DFT results

[DFT-HSE06] polar orthorhombic (Pca21) HfO₂ with Si on 3.12% of the cation sites, fully relaxed, single Hf₃₁SiO₆₄ SQS (remark: not checked against measurements): calculated energy band gap (counting any defect levels) = 6.10 eV